Calculated properties

At the DFT (r2SCAN) level, Ba substituting for K in KCa2O6I (R3) (1 in 4) shows an a-axis length of 5.825 angstrom, a unit-cell edge length c of 15.51 angstrom, an average of the 3 shortest interatomic distances from the doping site of 2.512 angstrom and a relative change in mean atomic volume of 1.898 %.
At the DFT (r2SCAN) level, Ti2TaGe (P4/mmm) shows an a-axis length of 3.336 angstrom, a unit-cell edge length c of 5.873 angstrom, a calculated density of 8.873 g/cc, a mean nearest-neighbor separation of 2.762 angstrom and a shortest nearest-neighbor distance of 2.746 angstrom.